First-principles data

calcium tin antimonide (CaSn2Sb) (space group P4/mmm, #123), -1.5% biaxial strain in the (001) plane by LDA -> V/N 25 Å³/atom
Pb4SnSeTe4 (space group C2/m, #12) by PBEsol -> E_form -0.4 eV atom⁻¹
YAlGa intermetallic (space group P-6m2, #187) by PBEsol (remark: doubtful: it relaxed to a cell whose proportions differ from the given one's by over 8%; without LO-TO splitting) -> highest-frequency Γ mode without LO–TO splitting 329 cm^-1
ordered Fe5Si0.5Ge0.5 (space group C2/m, #12) by PBEsol -> ρ_calc 8.364 g/cc, ⟨d_NN⟩ 2.399 angstrom, lattice constant a 11.85 angstrom, b lattice parameter 3.949 angstrom, lattice constant c 6.845 angstrom, conventional unit cell angle β 125.2 degrees
trifluorosilane (SiHF3) (space group Cmc2_1, #36), at 6 GPa by vdW-DF-cx -> wavenumber of the lowest-lying optical phonon at the Brillouin zone centre (negative if imaginary) 97.54 cm^-1
calcium lead chloride (CaPbCl4) (space group P4/mmm, #123) by LDA -> second-order elastic constant C33 96.40 GPa, second-order elastic constant C44 8.01 GPa, ν_H 0.364, polycrystalline longitudinal sound velocity 4.024 km/s, transverse wave speed c_T in a polycrystalline solid 1.863 km/s, Debye temperature from elastic constants 214.4 K
Lu3GeSe2 (space group Immm, #71), on the lattice of Sc3GeSe2 by r2SCAN -> wavenumber of the lowest-lying optical phonon at the Brillouin zone centre (negative if imaginary) 77.52 cm^-1
TaNbMo (space group I4/mmm) by WC -> DOS within ~0.4 eV of E_F 0.951 states/eV per atom
α-PbO2-type germanium dioxide, -1.5% biaxial strain in the (001) plane by HSEsol -> calculated minimum vertical band gap 4.137 eV [experiment: unstrained GeO2 (rutile, P42/mnm): band gap 4.68 eV]
IrIn2 intermetallic (space group Fm-3m, #225) by SevenNet-0 (machine-learned potential) -> K_0 90 GPa
indium oxide (In2O3) (space group R-3, #148), +1.5% shear strain between [11-20] and [1-100] by PBEsol -> calculated minimum vertical band gap 1.169 eV [experiment: unstrained In2O3 (cubic, Ia-3): band gap 2.8 eV]
Cu2TlBSe4 (space group I-4) by LDA -> V/N 20 Å³/atom
Al2TeSe4 (space group I4/m, #87), +1% biaxial strain in the (001) plane by r2SCAN -> lattice constant a 7.765 angstrom, lattice constant c 6.347 angstrom, ρ_calc 4.317 g/cc, ⟨d_NN⟩ 2.473 angstrom, smallest first-neighbour distance of tellurium 2.843 angstrom, maximum first-shell Te–neighbour separation r_max 2.843 angstrom
RbAcTe2 (space group P63/mmc), on the lattice of CsAcTe2 by PBEsol -> static relative permittivity 13
Zn3S2Te (space group Imm2, #44) by PET-OMAD-S (machine-learned potential) -> K_0 64 GPa
La2Sc2InN5 (space group R3m) by rev-vdW-DF2 -> hole effective mass (harmonic mean over directions) 0.728 m_e
LaHfNi (space group P4/nmm) by PBEsol (remark: without LO-TO splitting) -> highest-frequency Γ mode without LO–TO splitting 181 cm^-1
Bi4Mg4Rb2KCs (space group I4mm, #107) by PET-OMat-S (machine-learned potential) -> second-order elastic constant C44 7.44 GPa, ν_H 0.244, polycrystalline longitudinal sound velocity 2.521 km/s, transverse wave speed c_T in a polycrystalline solid 1.467 km/s, Debye temperature from elastic constants 144.8 K
As4Se5 (space group P2_1/m, #11), at 6 GPa by MACE-MPA-0+D3(BJ) (machine-learned potential) -> V/N 23 Å³/atom
tin lead indium iodide (SnPbInI7) (space group Cm, #8) by TPSS (remark: doubtful: it includes the strain energy of another functional's geometry) -> E_form -0.6 eV atom⁻¹
Zr3Y3SbAs5 (space group Cm, #8) by PBEsol -> E_form -1.3 eV atom⁻¹
thallium tantalum fluoride (TlTaF6) (space group R-3m, #166) by rVV10 -> wavenumber of the lowest-lying optical phonon at the Brillouin zone centre (negative if imaginary) -48.43 cm^-1
CdMgSeS (space group P1, #1) by PBEsol -> wavenumber of the lowest-lying optical phonon at the Brillouin zone centre (negative if imaginary) 38.73 cm^-1
nickel pyroarsenate (Ni2As2O7) (space group C2/m, #12), at 15 GPa by PBEsol (remark: without LO-TO splitting) -> highest-frequency Γ mode without LO–TO splitting 1056 cm^-1
CaLi2AlS4 (space group I-42m) by HSE06 (remark: doubtful: it includes the strain energy of another functional's geometry) -> E_form -1.3 eV atom⁻¹
ScSbSe (space group P4/nmm, #129) by PBEsol -> wavenumber of the lowest-lying optical phonon at the Brillouin zone centre (negative if imaginary) 47.46 cm^-1, phonon-limited basal-plane resistivity at 300 K 10.08 μΩ·cm, phonon-limited resistivity along the c axis at 300 K 137.7 μΩ·cm, λ 0.325, average distance an electron travels between collisions at 300 K 11.35 nm
ordered Zr0.5Ti0.5Si (space group Amm2, #38) by HISS -> calculated energy gap 0.0 eV
Zr2WIn intermetallic (space group P4/mmm, #123) by PET-OMat-S (machine-learned potential) -> VRH shear modulus G 50.49 GPa, VRH-averaged elastic modulus E 132.1 GPa, second-order elastic constant C11 194.1 GPa, second-order elastic constant C12 97.57 GPa, second-order elastic constant C13 87.68 GPa, second-order elastic constant C33 128.5 GPa
magnesium vanadium telluride (MgV2Te4) (space group C2/m, #12) by r2SCAN -> E_form -0.7 eV atom⁻¹
Mo3TiSi2C6 (space group P3m1, #156), +0.75% uniaxial strain along [0001] by MACE-MPA-0 (machine-learned potential) -> V/N 12 Å³/atom
A15 Mo3Sn (space group Pm-3n), -2% biaxial strain in the (001) plane by CHGNet 0.3.0 (machine-learned potential) -> wavenumber of the lowest-lying optical phonon at the Brillouin zone centre (negative if imaginary) 68.06 cm^-1
manganese zinc gallium silicide (Mn4Zn3GaSi4) (space group Amm2, #38), on the lattice of Mn4Zn3GaGe4 by r2SCAN -> magnetization M 0.8 μ_B/atom